DFT results

Calculations on NdScGe in I4/mmm with r2SCAN, for the best-conducting or the mean polarisation (remark: above a zero of ε1 at 0.52 eV that is too damped to count) yield a lowest plasmon energy for the most conductive or the average polarisation of 14.07 eV.
With r2SCAN, for the best-conducting or the mean polarisation, we obtain for LaCoGe in P4/nmm (remark: above a zero of ε1 at 0.50 eV that is too damped to count) a lowest plasmon energy for the most conductive or the average polarisation of 14.36 eV.
With r2SCAN, for the best-conducting or the mean polarisation, we obtain for MgAl₂Ge₂ in P-3m1 (remark: above a zero of ε1 at 0.36 eV that is too damped to count) a lowest plasmon energy for the most conductive or the average polarisation of 15.26 eV.
Calculations on Na₁₃Cd₂ in P-1 with r2SCAN+rVV10, for the best-conducting or the mean polarisation yield a lowest plasmon energy for the most conductive or the average polarisation of 6.71 eV.